crystal	space group	method	m_e* [m₀]
MgCd2BeS4	Pm, #6	DFT-PBEsol	0.20
CaSnSe2	R-3m, #166	GLLB-SC	0.25
CaPbO3	C2/m, #12	WC	0.30
Na2SrS2	P-3m1, #164	WC	0.27